DFT results

C<sub>5</sub>H<sub>4</sub>N<sub>2</sub>O<sub>3</sub>S<sub>2</sub> (P-1), pressure: 2 GPa | HISS | average electron effective mass 2.07 m₀
2H-MoTe<sub>2</sub> (P6<sub>3</sub>/mmc), (11-20) in-plane biaxial strain of -0.75% | rVV10 (remark: doubtful) | average electron effective mass 0.53 m₀